PtNiGeSi in Pm
functional: PBE
density of states within about 0.2 eV of the Fermi energy: 0.307 states/eV per atom

Ge1 Ni1 Pt3 Si3 in Pm, #6, -1.6% biaxial strain parallel to (001)
functional: PBE
density of states within about 0.2 eV of the Fermi energy: 0.313 states/eV per atom
E(ε) − E(0): 5.963 meV/atom
mean in-plane normal stress in the tension-positive convention: -3.858 GPa

Cd2STe in R-3m
functional: r²SCAN
density of states within about 0.2 eV of the Fermi energy: 0.210 states/eV per atom
average Fermi velocity: 4.561 10⁵ m/s

Ir2RhNiAl4 in P4mm
functional: PBE
density of states within about 0.2 eV of the Fermi energy: 0.415 states/eV per atom

Hg3Cd in P63/mmc
functional: TPSS
remark: doubtful
density of states within about 0.2 eV of the Fermi energy: 0.286 states/eV per atom

Mo1 S4 Ti1 in P-6m2, #187, (0001) biaxial strain, ε<sub>∥</sub> = -4.5%, ε<sub>⊥</sub> = 0
functional: PBE+D3(BJ)
density of states within about 0.2 eV of the Fermi energy: 0.187 states/eV per atom
E(ε) − E(0): 62.40 meV/atom
mean in-plane normal stress in the tension-positive convention: -13.17 GPa

Al1 Gd2 Mn1 O6 in R-3, #148
functional: PBE
density of states within about 0.2 eV of the Fermi energy: 0.364 states/eV per atom
spin polarization P close to the Fermi level: 99.07 %
highest spin moment of any atom: 6.790 μ_B

CuSe, sheet
functional: LDA
density of states within about 0.2 eV of the Fermi energy: 0.578 states/eV per atom